Calculated properties

Y₄Ag₄SeS₃Te₄ (Pm); r²SCAN+D3(BJ); computed band-gap energy: 1.83 eV
hafnium chromium boride (Hf₂CrB₆) (P3̄1m), tantalum substitutional on hafnium (TaHf), 1 of 6 replaced; PBEsol+DMFT; largest long-lived d-shell local moment in the paramagnetic state: 1.532 μB; largest equal-time local magnetic moment of any d shell: 2.418 μB
Mg₃Cd₃Se₄Te₂ (P3m1), antimony substitutional on tellurium (SbTe) (next to 4 Cd), 1 of 8 replaced; DD-r²SCANH (remark: doubtful); computed largest energy gap near the Fermi level: 0.941 eV; net spin magnetic moment per cell: 0.000 μB; maximum local spin moment: 0.000 μB
Co-Ga compound Co₇Ga (Fm3̄m), neutral vacancy on the cobalt sublattice (VCo) (next to 12 Co), simulation box of 32 atoms; DFT (r2SCAN); density of states within about 0.4 eV of the Fermi energy: 0.844 states/eV per atom; spin polarization around the Fermi energy: -69.82 %; maximum local spin moment: 1.929 μB